formula  space group  functional  result  measured
YbZnPb  P63mc  r²SCAN  density 10.26 g/cc; energy above the convex hull of competing phases -6 meV/atom; cohesive energy (E_coh) 2.58 eV/atom; N(E_F) 0.25 per eV per atom  -
MnZrTe3  R-3  r2SCAN+rVV10  density 6.12 g/cc; energy above the convex hull of competing phases 62 meV/atom; cohesive energy (E_coh) 4.19 eV/atom  -
Na2Gd3F11  P1  PBE  density 5.24 g/cc; energy above the convex hull of competing phases 21 meV/atom; cohesive energy (E_coh) 5.34 eV/atom  -
Ba6Tm2S9  P-31c  r²SCAN  density 4.90 g/cc; energy above the convex hull of competing phases 98 meV/atom  -
Ti2Nb3  C2/m  PBE  density 7.04 g/cc; energy above the convex hull of competing phases 57 meV/atom; cohesive energy (E_coh) 6.25 eV/atom; N(E_F) 1.48 per eV per atom  -
MnVS2  R3m  r2SCAN+rVV10  density 3.94 g/cc; energy above the convex hull of competing phases 103 meV/atom; cohesive energy (E_coh) 4.75 eV/atom  -
Cs3Sn2Br7  I4/mmm  r2SCAN+rVV10  density 4.09 g/cc; energy above the convex hull of competing phases 9 meV/atom; cohesive energy (E_coh) 3.10 eV/atom  -
InS  I4/mcm  r2SCAN+rVV10  density 4.91 g/cc; energy above the convex hull of competing phases 132 meV/atom; cohesive energy (E_coh) 3.44 eV/atom  InS (orthorhombic, Pnnm): density 5.2 g/cm³ (298 K)